{"compound": "hydroxylated α-quartz SiO2(0001) (9.7 geminal silanols/nm²)", "system": "ordered monolayer of the silanetriol C10H7F17O3Si (O-H* + R-Si(OH)3 → O-Si(OH)2R* + H2O, R = 1H,1H,2H,2H-perfluorodecyl), molecular coverage 3.25 nm⁻², 2 per periodic cell", "method": "rev-vdW-DF2", "remark": "this kind of calculation missed its lab check; such changes were mostly too negative; the silanes aren't cross-linked", "ΔWF upon coating (vacuum-level offset, band bending not included) [eV]": 1.37}
{"compound": "reaction TiCpCl2* + Al(CH3)2Cl2* → Ti(CH3)CpCl2* + Al(CH3)Cl2* on Al-terminated Al3Ti(110)", "method": "harmonic transition-state theory on rev-vdW-DF2", "remark": "this method missed its lab check on barriers; only an estimate, as no saddle converged; further bonds break past the saddle", "log10 of the forward reaction rate per site in s⁻¹ at unit coverages and 200 °C": -8.0, "log10 of the forward reaction rate per site in s⁻¹ at unit coverages and 300 °C": -4.6, "log10 of the forward reaction rate per site in s⁻¹ at unit coverages and 400 °C": -2.2, "log10 of the reverse rate coefficient in s⁻¹ per surface site at 300 °C, for unit coverages of the reacting species": -1.3}